First-principles data

With PBE+D3(BJ), we obtain for MgZn6Se7 in R3m, no. 160 (under biaxial strain of +1.6% in the (0001) plane) an average electron effective mass of 0.10 m0.